compound; space group; system; functional; result
Hf₃PdNiAuAl₃; P3, No. 143; -; HSE06 hybrid DFT; density of states within about 0.4 eV of the Fermi energy 0.390 states/eV per atom
SrAuBi₂; -; (100)-oriented film, around 7 Å in thickness, indices relative to the ordered structure's axes; HSE06 hybrid DFT; work function 3.42 eV